Computed values

Formula & Symmetry & System & Theory & Remark & Result & measured \\
\hline
AgAlGaS3Br & #6 & 2/2 superlattice & PBEsol & - & hole effective mass (harmonic mean over directions) 0.819 m_e & - \\
ZrTiNi2Pd2 & #35 & 2/2 superlattice & PBEsol & - & enthalpy of formation -0.49 eV per atom & - \\
AgCu2 & #63 & - & PBEsol & - & volume per atom 13.3 A^3/atom & - \\
CoNi3S4 & #215 & - & PBEsol & - & density ρ 4.775 g/cm³; average nearest-neighbour interatomic distance 2.175 Å; unit-cell parameter a 5.018 Å; average nearest-neighbor distance around S (CN = 4) 2.176 Å & - \\
MgSnSi2O6 & - & freestanding sheet, parallel bilayer, Sn-on-Si stacking & r2SCAN+D3(BJ) & doubtful & ionisation energy 3.77 eV & - \\
VPd2 & #71 & - & PBEsol & - & Debye characteristic temperature from elastic data 410.8 K & - \\
rutile titanium dioxide & - & - & HSE06+BSE & - & refractive index at 589 nm including excitonic effects 2.738 & refractive index = 2.71 (rutile, at 500 nm) \\
Ta5VAu2 & #115 & - & PET-OMat-S (machine-learned potential) & - & volume per atom 17.4 A^3/atom & - \\
W4BC & #13 & 1/1 superlattice & HSE06 & - & DOS within ~0.4 eV of EF 0.343 states/eV per atom & - \\
Ga2S2Te & #109 & - & r2SCAN+rVV10 & - & enthalpy of formation -0.72 eV per atom & - \\
CoNiPt2 & #47 & 4/4 superlattice & PBEsol & - & density ρ 16.38 g/cm³; average nearest-neighbour interatomic distance 2.610 Å; unit-cell parameter a 2.666 Å; unit-cell parameter b 3.622 Å; lattice constant c 21.33 Å; average nearest-neighbor distance around Ni (CN = 12) 2.632 Å & - \\
W2CoIr & #51 & 2/2 superlattice & r2SCAN & - & volume per atom 14.0 A^3/atom & - \\